Simulation summary

Formula & Space group & Functional & Remark & Result \\
\hline
FeGeSiO₆ & P2 & LDA & - & ρ 2.931 g/cm^3; mean nearest-neighbour distance 1.669 angstrom; lattice parameter a 5.038 angstrom; unit cell dimension b 5.979 angstrom; c-axis length 5.323 angstrom; β (conventional cell) 116.8 ° \\
Mn₇CuC₂ & P4/mmm & LDA & doubtful & ρ 7.772 g/cm^3; mean nearest-neighbour distance 1.999 angstrom; lattice parameter a 5.228 angstrom; c-axis length 3.691 angstrom; mean distance between the copper site and the 2 closest atoms 1.846 angstrom \\